formula; symmetry; theory; elastic shear modulus [GPa]; modulus of elasticity [GPa]
KSc3O4; No. 166; DFT-PBEsol; 84; 209
ZnGa2GeAs4; P-42c; r²SCAN+rVV10; 46; 114
Li3Ag4CuCd4In8S20; No. 82; DFT-r2SCAN; 17; 45
Nb3I6F; No. 64; r²SCAN+rVV10; 7; 19
Sc7Al; No. 164; DFT-r2SCAN; 38; 95
Pd2GaGe; No. 4; DFT-r2SCAN; 45; 122
Co47Si23BH; No. 6; DFT-r2SCAN; 109; 282
Li3Al3SbAsTe2Br2; No. 25; r²SCAN+rVV10; 17; 43